First-principles data

Crystal, Case, Method, Remark, Result
charge-compensated Gd/Sc co-doped polar orthorhombic ZrO2 (Pca2_1) with Gd on 6.25% and Sc on 6.25% of cation sites and vacancies on 3.12% of O sites, "stress-free, one quasi-random Zr28Gd2Sc2O62 cell, uniform polarization reversal with the polar and spacer layers swapping roles", r2SCAN+rVV10, not checked against measurements; a more distorted form of the stress-free polar phase is lower, "energy barrier for polarization reversal 19.1 meV per formula unit; ΔE between final and initial polarization states, E_final − E_initial, with dopants kept on their original sites 14.8 meV per formula unit; Ps along c (ΔP/2) 41.4 μC cm⁻²"
gaseous [InH2(SMe)]2, -, PBE0-D3(BJ), -, "coordination bond length In-H, central atom to ligand 1.717 Å; coordination bond length In-S, central atom to ligand 2.580 Å; intrinsic atomic orbital (IAO) charge of the central In atom 0.48 e; Q_Bader of the central In 1.17 e; internuclear distance between the central atoms 3.576 Å"